DFT results

amorphous InGaZnO₄ (a-InGaZnO₄), Ga atom (bonded to 4 O at 1.82 to 1.91 Å), undefected host, quenched structure no. 1
functional: HSE06 on r2SCAN geometries
remark: such values missed their lab check; a learned potential made the glass
⁷¹Ga NMR quadrupolar coupling parameter C_Q: 19.5 MHz